DFT results

r2SCAN meta-GGA predicts that GaAl4Sb5 (space group I-4) has a hole effective mass mh* harmonically averaged over directions of 0.177 m0.
DFT (PBEsol) predicts that BaCaMo2O8 (space group I-4) (remark: doubtful) has a hole effective mass mh* harmonically averaged over directions of 2.458 m0.